Simulation summary

Compound; System; Theory; Substitutional energy [eV]
Cu3Au-type VIr₃; W_V center, substitution level 1/8; GGA-PBEsol; 0.68